{"compound": "hexagonal La6InPb2", "space_group": "P-62m", "method": "r2SCAN+SOC", "volume [Å³ per atom]": 34.4}
{"compound": "rhombohedral Y4Cu2ZnGa", "space_group": "R-3m", "method": "r2SCAN", "volume [Å³ per atom]": 21.9}
{"compound": "In2PAs", "space_group": "Pm", "system": "+1% biaxial strain in the (100) plane", "method": "r2SCAN", "volume [Å³ per atom]": 27.4}
{"compound": "VPt2Al4", "space_group": "R-3m", "method": "HSE06", "remark": "not the ground state", "volume [Å³ per atom]": 15.5}
{"compound": "trigonal Mo2ReS4Se2", "space_group": "P3m1", "method": "rVV10", "volume [Å³ per atom]": 19.6}
{"compound": "Co5PtCu", "space_group": "I4mm", "method": "PET-OMat-S (machine-learned potential)", "volume [Å³ per atom]": 11.8}
{"compound": "hexagonal Y2Ag", "space_group": "P-62m", "method": "r2SCAN", "volume [Å³ per atom]": 27.6}
{"compound": "rhombohedral ordered PbHf0.6Ti0.4O3", "space_group": "R3m", "method": "HSE06", "volume [Å³ per atom]": 13.5}